Computed values

With MS-B86bl, we obtain for orthorhombic silver tin thallium sulfide AgSnTlS3 [Cmcm] (+1.6% biaxial strain in the (001) plane) an optical transition energy (median) of 3.405 eV, a strain energy Es of 1.853 meV/atom and an average of the two in-plane principal stresses (tension taken as positive) of 0.811 GPa.
Calculations on SnSb [Pmna] with AM05 (remark: doubtful: it includes the strain energy of another functional's geometry) yield a ΔHf of 0.05 eV atom⁻¹.